Calculated properties

Crystal, Space group, System, Theory, Remark, Result
MgRuCoSi, F-43m, "(110) surface, 8.2 Å film", HSE06, -, calculated band gap 0.00 eV
LaY2In, I-4m2, "(100) surface, 9.5 Å film", PBEsol, -, surface energy per unit area 0.99 J/m^2
BaCaZnIn, F-43m, "(110) surface, 5.5 Å film", PBEsol, -, average nearest-neighbor distance ⟨d_NN⟩ 3.023 angstrom; distance between the top and bottom atomic planes of the slab 4.138 angstrom; minimum atomic pair distance r_min 2.899 angstrom
ordered MoSe1.5Te0.5, P2/m, -, EV93, doubtful, average electronic part of the relative permittivity 13.67; orientationally averaged refractive index in the long-wavelength limit 3.697
ordered Ba0.25Sr0.75ZrO3, Pm, "Nb on the Zr site (Nb_Zr) (site 1 of 2), 1 in 8", r2SCAN+D3(BJ)-ATM, -, calculated max. energy gap near E_F 3.696 eV; calculated HOMO-LUMO gap 0.000 eV
Au3Al3SeS5, Cm, -, MACE-MPA-0 (machine-learned potential), -, formation enthalpy -0.68 eV per atom
Hf8C3N2, C2/m, -, r2SCAN, -, a-axis length 11.22 angstrom; b 6.471 angstrom; c lattice constant 5.646 angstrom
RhPd, P3m1, "(11-20) surface, 8.1 Å film", r2SCAN, -, calculated band gap 0.00 eV